DFT results

Calculations on the band of the Si-O stretch of OH bonded to Si (mixed with the Si-O stretch of O bonded to Hf and Si; the higher in wavenumber of 2 such; one mode per cell) at the reacting site after the step O-H* + O-HfI3* → (O)2HfI2* + HI (earlier: HfI4 binds at O-H and loses I as HI) on amorphous SiO2 with 4.1 OH per nm² (1.5 nm² cell) with rev-vdW-DF2 (remark: one small patch, and a learned potential made the glass; the product may have lower forms) yield a mean length of the stretching bonds of 1.616 Å.
Calculations on the band of the symmetric W-F stretch of F bonded to Ru and W (one mode per cell) at the reacting site before the step WF5* → WF4* + F* (earlier: WF6 dissociates at its bond to F) on bare Ru(0001) (1.0 nm² cell) with r2SCAN+rVV10 yield a mean length of the stretching bonds of 1.971 Å and a Cartesian force constant between the bond's two atoms (along the bond) of 12.7 eV/Å².
With DFT-PBEsol, we obtain for the band of the Mo-O stretch of O bonded to Hf and Mo (one mode per cell) at the reacting site after the step O-MoO2Cl* + H2O → O-MoO2(OH)* + HCl (earlier: MoO2Cl2 binds at O-H and loses Cl as HCl) on hydroxyl-terminated monoclinic HfO2(-111) with 2.3 terminal and 2.3 bridged OH per nm² (computational cell 1.3 nm² in area) (remark: the product may have lower forms) a mean length of the stretching bonds of 1.786 Å.
Calculations on the band of the symmetric Sn-Cl stretch of Cl bonded to Sn (mixed with the motion of the slab's own bonds; 2 modes per cell) at the reacting site after the step SnCl4(g) → SnCl3* + Cl* (at two bonded surface atoms (bare Si and bare Si)) on otherwise H-covered Si(110) (1.3 nm² cell) with DFT-PBEsol (remark: the product may have lower forms) yield a mean length of the stretching bonds of 2.346 Å.